antipolar orthorhombic (Pbca) Hf0.5Zr0.5O2 with Se on 1.56% of the anion sites, stress-free, one quasi-random Hf16Zr16O63Se cell by r2SCAN+rVV10 → mean Hf charge state from Bader partitioning, positive for electron loss 2.71 e, mean Zr charge state from Bader partitioning, positive for electron loss 2.68 e, mean O charge state from Bader partitioning, positive for electron loss -1.35 e, mean Se charge state from Bader partitioning, positive for electron loss -1.02 e